First-principles data

crystal & space group & theory & formation energy from the elements [eV/atom] \\
\hline
Cu$_{2}$MgIn$_{2}$S$_{5}$ & I$\bar{4}$2d & r2SCAN+rVV10 & -0.8 \\